First-principles data

1. SmCoC2 in Amm2: r²SCAN ΔE<sub>f</sub> -0.34 eV per atom
2. BiClO<sub>2</sub>Sr in Cmcm: r²SCAN+rVV10 calculated density 6.19 g/cm3, ΔE vs. competing phases -56 meV/atom, atomisation energy per atom 4.60 eV per atom
3. InGaS3 in Cmc21: HSE V/N 24.4 Å³ per atom
4. NV⁻ defect in diamond strained by (−0.3, −0.3, +1)%: r²SCAN with broken-symmetry determinants E<sub>S</sub> − E<sub>T</sub> 0.30 eV
5. LiGdOSe in R-3m: r²SCAN V/N 17.6 Å³ per atom
6. AsPd<sub>5</sub>Tl in P4/mmm: r²SCAN+rVV10 calculated density 11.83 g/cm3, ΔE vs. competing phases -56 meV/atom, atomisation energy per atom 4.34 eV per atom, DOS at E<sub>F</sub> 0.15 per eV per atom
7. HLa<sub>2</sub>Pt<sub>2</sub>(001) slab in Amm2: r²SCAN+rVV10 surface energy γ 1.00 J/m2
8. PtSi<sub>3</sub>Sm(100) slab in I4mm: RPBE RPBE ΔE<sub>ads</sub>(*H) 0.09 eV, *CH<sub>3</sub> adsorption energy ΔE from RPBE 0.75 eV, RPBE adsorption energy difference ΔE_H − ΔE_CH<sub>3</sub> -0.66 eV
9. YbPt in Pm-3m, (110) surface: r²SCAN+rVV10 workfunction 3.22 eV
10. tetragonal CsO<sub>4</sub>Re in I4<sub>1</sub>/a: DD-r²SCANH with spin-orbit coupling calculated E<sub>g</sub> 8.16 eV
11. As<sub>2</sub>CsRu<sub>2</sub> in I4/mmm: r²SCAN+rVV10 ΔE<sub>f</sub> -0.48 eV per atom
12. antifluorite Ir<sub>2</sub>P: r²SCAN ΔE<sub>f</sub> -0.47 eV per atom